Calculated properties

1. amorphous In-Zn-O with In:Zn = 1:2, Zn atom (bonded to 4 O; 3.40 Å from the defect) at interstitial H (charge -1; as H on metal; nearest metals In at 1.9 Å, Zn at 2.0 Å, In at 2.2 Å, In at 3.2 Å and In at 3.2 Å): DFT (r2SCAN) (remark: not checked against measurements; a learned potential made the glass; usually not the lowest form at this charge; without the cell's charged background, about 0.2 eV higher per unit of positive charge; with the core hole its sign may differ) initial-state chemical shift of the Zn 1s binding energy from its mean in the defect-free film -0.13 eV, initial-state Zn 1s core-level binding energy shift relative to the same atom in the defect-free structure 0.01 eV
2. amorphous In-Ga-Zn-O (In:Ga:Zn = 5:1:6), Zn atom (bonded to 4 O and 1 H; to 4 O without the defect; 2.17 Å from the defect) at an O vacancy with one H 2.4 Å away (charge -1; as H on metal; the missing O was bonded to 1 In and 2 Zn; the metals nearest to the vacant site are Zn at 1.5 Å, Zn at 1.6 Å, In at 2.4 Å, Zn at 2.8 Å and Zn at 2.9 Å): DFT (r2SCAN) (remark: not checked against measurements; a learned potential made the glass; it may ionize in a larger cell; metals trap two of the electrons, and in HSE06 such forms are almost never as stable as charge +1; without the cell's charged background, about 0.2 eV higher per unit of positive charge; with the core hole its sign may differ) initial-state chemical shift of the Zn 1s binding energy from its mean in the defect-free film -0.18 eV, initial-state Zn 1s core-level binding energy shift relative to the same atom in the defect-free structure -0.14 eV
3. amorphous In-Ga-Zn oxide (In:Ga:Zn = 1:2:1), Zn atom (bonded to 5 O; to 4 O without the defect; 3.82 Å from the defect) at an O vacancy holding two H (charge 0; as two H on metals; the missing O was bonded to 2 In, 1 Ga and 1 Zn; nearest metals Zn at 2.1 Å, In at 2.2 Å, Ga at 2.3 Å, In at 2.4 Å and In at 3.3 Å): DFT (r2SCAN) (remark: not checked against measurements; a learned potential made the glass; with the core hole its sign may differ) initial-state chemical shift of the Zn 1s binding energy from its mean in the defect-free film 0.48 eV, initial-state Zn 1s core-level binding energy shift relative to the same atom in the defect-free structure -0.09 eV
4. amorphous In-Ga-Zn-O (In:Ga:Zn = 1:3:6), Zn atom (bonded to 4 O; 2.57 Å from the defect) at interstitial H (charge +1; as a hydroxyl; nearest metals Ga at 2.4 Å, Zn at 2.6 Å, Zn at 2.6 Å, Ga at 2.8 Å and Zn at 3.1 Å): DFT (r2SCAN) (remark: not checked against measurements; a learned potential made the glass; without the cell's charged background, about 0.2 eV higher per unit of positive charge; with the core hole its sign may differ) initial-state chemical shift of the Zn 1s binding energy from its mean in the defect-free film -0.03 eV, initial-state Zn 1s core-level binding energy shift relative to the same atom in the defect-free structure -0.07 eV